a bilayer of HfSSe (S-Hf-Se from the bottom) on HfSSe (Se-Hf-S from the bottom) in AcB AcB stacking, sites lettered from the bottom, anions in capitals by DFT-LDA (remark: not checked against measurements) -> valence band maximum with respect to the top-surface vacuum level -5.797 eV, conduction band edge Ec relative to the vacuum level on the upper side -5.388 eV